Calculated properties

r2SCAN predicts that Ba2Zn3As2O2 (space group #139) has a shortest Zn–O bond length of 2.08 angstrom, a shortest Zn–As bond length of 2.56 angstrom and a shortest Ba–O bond length of 2.73 angstrom. r2SCAN+U gives Gd2Mo2O7 (space group #88) a shortest Mo–O bond length of 2.01 angstrom and a shortest Gd–O bond length of 2.25 angstrom. r2SCAN gives strontium tin oxide (space group #74) a shortest Sn–O bond length of 2.06 angstrom and a shortest Sr–O bond length of 2.50 angstrom. r2SCAN+rVV10 predicts that Pb4BiO4(PO4) (space group #2) has a shortest P–O bond length of 1.54 angstrom, a shortest Bi–O bond length of 2.07 angstrom and a shortest Pb–O bond length of 2.20 angstrom. r2SCAN+rVV10 gives Ba2Al (space group #12) a first-neighbor distance r(Al–Al) of 2.70 angstrom and a shortest Ba–Al bond length of 3.51 angstrom. r2SCAN predicts that Th2Pd2In (space group #127) has a first-neighbor distance r(Pd–Pd) of 2.86 angstrom, a shortest Th–Pd bond length of 2.92 angstrom and a shortest Pd–In bond length of 3.10 angstrom. r2SCAN+rVV10 gives AgC4NH3I (space group #2) a shortest C–H bond length of 1.08 angstrom, a shortest C–N bond length of 1.32 angstrom, a shortest Ag–N bond length of 2.30 angstrom and a shortest Ag–I bond length of 2.81 angstrom. r2SCAN+rVV10 gives C19H20O (space group #36) a shortest C–H bond length of 1.08 angstrom, a shortest C–O bond length of 1.22 angstrom and a first-neighbor distance r(C–C) of 1.39 angstrom.